LDA gives a tellurium atom occupying a selenium lattice site (Te_Se) (next to 1 Cd and 3 Hg) in HgCd7S6Se2 (P3m1, #156) (1 in every 6 substituted) a theoretical highest occupied to lowest unoccupied eigenvalue gap of 0.000 eV.